{"formula": "Zn₃MgSe₂Te₂", "sg": "P3m1", "xc": "GGA-PBEsol", "direction-averaged hole mass mh (harmonic mean) [mₑ]": 0.298}
{"formula": "AuNi2InSb", "sg": "P3m1", "xc": "PET-OMat-S (machine-learned potential)", "remark": "without LO-TO splitting", "highest phonon wavenumber at q = 0 (without LO–TO splitting) [1/cm]": 216}
{"formula": "C6H4Br2O2Se", "sg": "Pc", "case": "at 2 GPa", "xc": "HSE06+D3(BJ)", "average electron effective mass [mₑ]": 1.04}
{"formula": "Ti₂Te₃", "sg": "R3̄", "case": "-3% equibiaxial strain in (101̄0)", "xc": "LDA", "calculated VBM–CBM gap [eV]": 0.00}
{"formula": "AgAuZnSiSe4", "sg": "I-4", "xc": "MN15", "calculated VBM–CBM gap [eV]": 2.39}
{"formula": "AuNi₂Fe", "sg": "R3̄m", "case": "-1.5% equibiaxial strain in (0001)", "xc": "GGA-PBEsol", "calculated VBM–CBM gap [eV]": 0.00}
{"formula": "PdPt₃Te₈", "sg": "R3̄m", "xc": "BEEF-vdW", "average DOS within approximately ±0.4 eV of the Fermi level [states/eV per atom]": 0.390}
{"formula": "Fe3PtNi4", "sg": "Pmmm", "xc": "SCAN", "remark": "doubtful: it includes the strain energy of another functional's geometry", "ΔHf [eV/atom]": -0.17}